Calculations on copper manganese oxide (CuMn₂O₅) (C2/c, no. 15) with r2SCAN yield an average spin moment m_s per Cu site including the moments it induces of 0.81 μ_B and an average spin moment m_s per Mn site including the moments it induces of 2.9 μ_B.